CaCdBe2F8 (I-4m2) / r2SCAN / magnetic moment: 0.00 μB per atom
KLiY2Ge2S6 (P2_1/m) / r2SCAN+rVV10 / computed least direct gap: 1.88 eV